DFT results

Formula & Space group & System & Functional & Calculated energy gap between occupied and unoccupied states [eV] \\
\hline
GaIn$_5$Sb$_6$ & Pmm2 & lead on the indium site (site 1 of 3), 1 in 20 & DFT-r2SCAN & 0.000 \\